First-principles data

As• site back-bonded to two Ga and one As, near the interface of Al$_2$O$_3$ grown on As-terminated GaAs(001), 1.6 Å into the GaAs from interface 2, the lower As-terminated (001) face of GaAs against Al2O3, total charge 0, reaction: As-H + H2O → As-OH + H2; DFT-r2SCAN (remark: one path at one site in one model; an end point may not be fully relaxed; the path dips below its start; not checked against measurements); E$_{IS}$ − [E(neutral passivated site) + E(H$_2$O, gas)] -0.60 eV